crystal	symmetry	system	functional	calculated smallest direct gap [eV]
GaAl4P5	R3m	(11-20) surface, 7.8 Å film	HSE06	2.340